crystal; symmetry; case; theory; density of states within about 0.4 eV of the Fermi level [states/eV per atom]
NbTaCN; Pm, No. 6; neutral tantalum vacancy (VTa) (site 1 of 3), supercell size: 24 atoms; RPBE; 0.354
WGeSi; I4mm; -; LDA (VWN); 0.200
TaMoS3Se; P3m1; As substituting for S (site 3 of 3), 1 in 12; PBE+D3(BJ); 0.379
NbMoSe4 (niobium molybdenum selenide); P-6m2, No. 187; selenium-site chlorine (ClSe) (next to 3 Nb), 1 of 16 replaced; DFT (PBEsol); 0.293